[HSE06-D3(BJ)//r2SCAN+rVV10] H-passivated 4H-SiC(0001) with one H atom per top-layer Si, reaction Si-H* + Hf(OtBu)4 → Si-OtBu* + HfH(OtBu)3 (Hf(OtBu)4 = tetrakis(tert-butoxo)hafnium), A = 1.56 nm² per cell (remark: not checked against measurements; on the hexagonally stacked one of this polytype's two terraces): reaction energy from the separated reactants to the adsorbed products = -0.25 eV, overall reaction energy, separated reactants to separated products = 0.63 eV, by-product desorption energy = 0.88 eV
[rev-vdW-DF2//r2SCAN+rVV10] TiN(111) with a full monolayer of O at the next-layer N lattice sites and 1/3 ML H bonded to O, reaction O-H* + MoO2(acac)2 → O-MoO2(acac)* + Hacac (MoO2(acac)2 = bis(acetylacetonato)dioxomolybdenum), A = 1.62 nm² per cell (remark: not checked against measurements; a structure isn't fully relaxed; other bonds change too): reaction energy from the separated reactants to the adsorbed products = -1.01 eV, by-product desorption energy = 1.02 eV